MoNi2O5 (P-1) / r2SCAN+U / computed bandgap energy 2.25 eV